First-principles data

* Fr2Mn3S4 (space group Ibam): r²SCAN+rVV10 largest on-site spin moment (sphere-integrated) 4.12 μ_B
* MnFePd3 (space group C2/m): DFT (r2SCAN) largest on-site spin moment (sphere-integrated) 4.07 μ_B
* MnIn3Br5 (space group I4/mcm): r²SCAN+U+rVV10 largest on-site spin moment (sphere-integrated) 4.41 μ_B
* SrAg(SO4)2 (space group P-1): DFT (r2SCAN) largest on-site spin moment (sphere-integrated) 0.50 μ_B
* ZrCrZn11 (space group C2/m): DFT (r2SCAN) largest on-site spin moment (sphere-integrated) 3.25 μ_B
* BaAgCrSe3 (space group P21/m): DFT (r2SCAN) largest on-site spin moment (sphere-integrated) 2.99 μ_B
* Ruddlesden-Popper BaGd2Mn2O7 (space group P42/mnm): r²SCAN+U largest on-site spin moment (sphere-integrated) 6.83 μ_B, average spin splitting in the highest 1 eV of occupied states 0.034 eV, average spin splitting within 1 eV above the conduction band minimum 0.052 eV, highest degree of spin polarisation of an electric current 11 %, ΔE (lowest non-altermagnetic order minus lowest altermagnetic order) 1.5 meV per magnetic atom
* Mn2Pd9Al (space group P4/mmm): DFT (r2SCAN) largest on-site spin moment (sphere-integrated) 4.17 μ_B
* Co3Ga4 (space group R-3m): DFT (r2SCAN) largest on-site spin moment (sphere-integrated) 0.70 μ_B
* Zr2CoSb (space group P21/m): DFT (r2SCAN) largest on-site spin moment (sphere-integrated) 1.22 μ_B
* Ca2TaMoO6 (space group P21/c): r²SCAN+U largest on-site spin moment (sphere-integrated) 1.70 μ_B, average spin splitting in the highest 1 eV of occupied states 0.021 eV, average spin splitting within 1 eV above the conduction band minimum 0.031 eV, ΔE (lowest non-altermagnetic order minus lowest altermagnetic order) -0.9 meV per magnetic atom
* PbCuTe2O7 (space group Pbcm): r²SCAN+U largest on-site spin moment (sphere-integrated) 0.71 μ_B, ΔE (lowest non-altermagnetic order minus lowest altermagnetic order) -13 meV per magnetic atom